Simulation summary

Calculations on the reaction Mo(NH2)I4* → Mo(NH)I4* + H* on Mo/N-terminated β-Mo2N(001) with rev-vdW-DF2 yield a d(N–H) at the transition state for the bond being cleaved of 1.50 Å, a magnitude of the imaginary frequency at the transition state in the rigid-slab approximation of 1194 1/cm, a net Bader charge of the adsorbate at the transition state of -1.23 e and a zero-point energy correction to the forward activation energy of -0.24 eV. With HSE06 on r²SCAN geometries, we obtain for an O atom (bonded to 2 In and 2 Zn; 3.84 Å from the defect) at interstitial H (charge -1; as a hydroxyl; nearest metals Ga at 2.5 Å, In at 2.6 Å, In at 2.7 Å, Ga at 2.8 Å and In at 3.1 Å) in amorphous In-Ga-Zn oxide (In:Ga:Zn = 4:1:1) (remark: such values missed their lab check; a learned potential made the glass; metals trap two of the electrons, and in HSE06 such forms are almost never as stable as charge +1; includes a lasting rearrangement of the glass) a ¹⁷O quadrupole coupling constant (C_Q) of 3.54 MHz. With HSE06 on r²SCAN geometries, we obtain for an In atom (bonded to 4 O at 2.04 to 2.08 Å) in amorphous InGaZnO4 quenched at 270 K/ps (melt-quench model no. 5, without defects) (remark: such values missed their lab check, which had only other elements; a learned potential made the glass) a ¹¹⁵In quadrupole coupling C_Q (eQV_zz/h) of -300 MHz. With HSE06, we obtain for the (221) twin boundary in monoclinic HfO2 (remark: not checked against measurements) a σGB (grain boundary energy) of 1.698 J/m². With ωB97X-D3(BJ), we obtain for gaseous TeF⁺ (triplet, cation of: tellurium monofluoride) a Hirshfeld charge of the tellurium atom of 1.07 e, a Hirshfeld charge of the fluorine atom of -0.07 e, a Hirshfeld spin population on the Te atom of 1.84 and a Hirshfeld spin population on the F atom of 0.16. Calculations on HfCl4 adsorbed on a full inhibitor layer of butanethiol (bound by BuSH → C4H9S* + ½ H2; 6.1 per nm²), less one molecule per cell, on clean copper (111) surface (1.48 nm² supercell) with optB88-vdW//r²SCAN+rVV10 (remark: not checked against measurements) yield an adsorption energy for molecular (undissociated) adsorption, negative if favourable of -0.69 eV. Calculations on a single Mn adatom on freestanding graphene with a divacancy passivated by 4 H atoms, one per edge atom (at the site with the largest binding energy) with r²SCAN+rVV10 yield a perpendicular distance from the mid-plane of the sheet of 1.81 Å, a QB(Mn) of 0.64 e, a Hirshfeld magnetic moment of Mn of 5.18 μB, a net spin magnetization of 5 μB and a minimum Mn–C separation of 2.27 Å. Calculations on MoO2Cl2 adsorbed on a full inhibitor layer of (dimethylamino)trimethylsilane (bound by SiMe3(NMe2) → SiC5H14N* + ½ H2; 1.8 per nm²), less one molecule per cell, on bare Pt(111) (1.67 nm² cell) with transition-state theory on rev-vdW-DF2//r²SCAN+rVV10 (remark: not checked against measurements; with estimated vibrations) yield an Arrhenius activation energy of molecular desorption at 400 °C of 1.07 eV, a log10 k_des (k_des in s⁻¹) for desorption of the intact molecule at 250 °C of 7.0, a log10 k_des (k_des in s⁻¹) for desorption of the intact molecule at 400 °C of 9.3 and a log10 k_des (k_des in s⁻¹) for desorption of the intact molecule at 550 °C of 10.8. Calculations on thermal-mode ALD of RuAl, step 1 RuCl4, step 2 Al(CH3)3, on the Al-terminated RuAl(100) growth surface (doses: 10 Pa for 2 s then 100 Pa for 10 s, with 5 s purges) with a mean-field microkinetic model on RPBE//rev-vdW-DF2 (worse than guessing on published processes) (remark: this model missed its lab check; growth from the precursor alone may be false; saturation is unsure, as dense layers rebuild the surface; self-limited growth, off the film's composition) yield a net Al GPC at 100 °C of 0.00 atoms/nm², a net Ru GPC at 100 °C of 3.4 atoms/nm², a net Al GPC at 200 °C of 0.00 atoms/nm², a net Ru GPC at 200 °C of 2.2 atoms/nm², a net Al GPC at 300 °C of 0.00 atoms/nm² and a net Ru GPC at 300 °C of 1.7 atoms/nm². With rev-vdW-DF2, we obtain for Nb on Mo's site beside O on S's site in free-standing monolayer 2H-MoS2 a favoured charge state q for EF in the middle of the gap of -1 e. Calculations on IrH(CO)3 adsorbed on Al/Ir-terminated IrAl(110) with rev-vdW-DF2 (remark: this method missed its lab check; some starts fell apart, so it may be short-lived) yield a formation energy ΔEf with respect to solid iridium and gaseous CH4, H2O and H2 of 3.69 eV. Calculations on the band of the antisymmetric Si-O stretch of O bonded to two Si (one mode per cell) at the reacting site after the step O-H* + Si(nPr)(OMe)3 → O-Si(nPr)(OMe)2* + MeOH on alpha-cristobalite SiO2 (101) surface carrying 4.9 × 10¹⁴ single silanols/cm² (cell area 1.6 nm²) with r²SCAN+rVV10 (remark: not checked against measurements; the product may have lower forms) yield an IR band intensity per simulation cell (electric field along the surface normal) of 220 km/mol. Calculations on the bimolecular gas-phase addition step CH3OH + RuO4 → RuO3(CH3O)(OH) with PW6B95-D3(BJ)//ωB97X-D3(BJ) (remark: not checked against measurements) yield a ΔH‡(298 K) relative to separated reactants on the singlet surface of 111.2 kJ/mol. With r²SCAN+rVV10, we obtain for an unsupported GaN(110) film (NaCl structure, Fm-3m, 3 cation layers) (before adsorption) (remark: not checked against measurements) a cation layer 1 effective coordination number (layers numbered from the surface, mean of top and bottom) of 4.0 and a cation layer 2 effective coordination number (layers numbered from the surface, mean of top and bottom) of 6.0. Calculations on polar orthorhombic (Pca21) Hf0.5Zr0.5O2 with Mg on 3.12% of the cation sites and compensating vacancies on 1.56% of the O sites ((111) film at 0% biaxial strain, one quasi-random Zr16Hf15MgO63 cell, uniform polarization reversal through the tetragonal structure) with r²SCAN+rVV10 (remark: this method missed its lab check; real films switch at far lower fields) yield an intrinsic switching field from the maximum slope of the energy path, forward of 11.5 MV/cm and an Ec (intrinsic, max. path slope, backward) of 10.8 MV/cm. With HSE06-D3(BJ)//r²SCAN+rVV10, we obtain for the reaction Zn (adatom) + In (top layer) → Zn (top layer) + In (adatom) (an adatom's exchange into the top layer) on unpassivated clean InAs(110) surface (1.57 nm² surface cell) (remark: not checked against measurements) a reaction barrier of 1.02 eV and a reverse activation energy of 1.32 eV. Calculations on the reaction Ti(N(CH3)2)2(Cp)* → Ti(N(CH3)2)2* + (Cp)* on Al-terminated Al3Ti(110) with RPBE//rev-vdW-DF2 (remark: this method puts whole depositions too far uphill) yield a reaction energy relative to isolated adsorbed species, without coadsorbate interactions of 0.12 eV. Calculations on a Ga atom (bonded to 5 O; 3.71 Å from the defect) at an O vacancy holding one H (charge -1; as H on metal; the missing O was bonded to 4 Ga; nearest metals Ga at 1.2 Å, Ga at 1.5 Å, Ga at 3.2 Å, Ga at 3.4 Å and Ga at 3.4 Å) in glassy Ga2O3 with r2SCAN (remark: not checked against measurements; a learned potential made the glass; metals trap two of the electrons, and in HSE06 such forms are almost never as stable as charge +1; without the cell's charged background, about 0.2 eV higher per unit of positive charge; with the core hole its sign may differ) yield an initial-state gallium 1s core-electron binding energy minus its mean value in the film without defects of -0.50 eV and an initial-state Ga 1s core-level binding energy shift relative to the same atom in the defect-free structure of -0.30 eV. Calculations on Tl on Al's site at the intrinsic stacking fault on (111) in AlP [F-43m] (charge 0) with HSE06 on r²SCAN geometries (VASP) (remark: not checked against measurements) yield a segregation energy at the site closest to the fault plane (negative = bound) of -0.006 eV and a minimum segregation energy among sites near the fault, negative if attractive of -0.020 eV. With RPBE//rev-vdW-DF2, we obtain for B2 adsorbed on Ru/Si-terminated CsCl-type RuSi(110) (remark: the same calculation in rev-vdW-DF2 missed its lab check) a formation energy relative to BH3(g) and H2(g) of -0.22 eV. Calculations on the removal of one surface atom as PBr3(g) on HBr/InP(110) (4.1 molecules nm⁻² adsorbed on the clean surface) (1.47 nm² surface cell) with rev-vdW-DF2//r²SCAN+rVV10 (remark: not checked against measurements; an upper bound) yield a removal energy at the easiest site found, with any ligands taken from the surface of 4.95 eV. With LAK on r²SCAN geometries, we obtain for an In atom (neighbours O at 2.08, 2.11, 2.15, 2.19 and 2.44 Å; nearest metal Ga at 3.15 Å; 4.59 Å from the defect) at an O vacancy (charge +1; the missing O was bonded to 4 Ga; nearest metals Ga at 1.9 Å, Ga at 2.1 Å, Ga at 2.4 Å, Ga at 2.4 Å and Ga at 3.2 Å) in amorphous ternary oxide containing indium and gallium in a mole ratio of 1 to 5 (remark: not checked against measurements; a learned potential made the glass; the isotropic part lacks core polarization; this form is never the stable one in HSE06) a ¹¹⁵In hyperfine tensor average (Axx + Ayy + Azz)/3 of 206 MHz, a ¹¹⁵In A-tensor principal value (smallest by absolute value) of 202 MHz, a ¹¹⁵In hyperfine coupling tensor principal component (intermediate in magnitude) of 202 MHz and a ¹¹⁵In hyperfine interaction along the principal axis of strongest coupling of 215 MHz. With rev-vdW-DF2//r²SCAN+rVV10, we obtain for acetylacetone (enol) adsorbed on a free monolayer of WS2 (coverage 0.72 per nm², intact) (remark: not checked against measurements) an E_slab+ads − E_slab − E_ads,free of -0.50 eV. Calculations on an isolated pair of neutral As and Y atoms (lowest electronic state found) with scalar-relativistic r²SCAN yield an energy of the next electron configuration found above the lowest at 1.2 Å separation of 0.54 eV, an energy of the next electron configuration found above the lowest at 1.3 Å separation of 0.87 eV, an energy of the next electron configuration found above the lowest at 1.4 Å separation of 0.42 eV, an energy of the next electron configuration found above the lowest at 1.5 Å separation of 0.28 eV, an energy of the next electron configuration found above the lowest at 1.6 Å separation of 1 eV and an energy of the next electron configuration found above the lowest at 1.8 Å separation of 0.04 eV.